Computed values

hybrid DFT (HSE06) run on Nb6InBi (Pm-3) finished: N(E) within ~0.2 eV of EF = 1.059 states/eV per atom